First-principles data

Formula & Space group & System & Functional & Result \\
\hline
TlSe-type InGaTe₂ & I4/mcm & ε = +3% along [100], all other strain components zero & r²SCAN & ⟨dNN⟩ 2.841 Å; shortest Te–X distance (X in the first shell) 2.657 Å; longest Te bond length in the first coordination shell 2.657 Å \\
ZrSe₂ (zirconium diselenide) & R-3m & lattice parameters set to TiSe₂ values & r²SCAN+D3(BJ) & ⟨dNN⟩ 2.635 Å; average distance from the Zr site to its 6 nearest neighbors 2.635 Å \\